When an In atom (bonded to 5 O; 3.62 Å from the defect) at interstitial H (charge +1; as a hydroxyl; nearest metals Zn at 2.4 Å, Zn at 2.4 Å, Zn at 2.4 Å, Ga at 2.4 Å and In at 2.7 Å) in underdense amorphous InGaZnO4 of density 5.53 g/cm³ is calculated with HSE06 on r2SCAN geometries (remark: such values missed their lab check, which had only other elements; a learned potential made the glass), the C_Q(¹¹⁵In) is 232 MHz.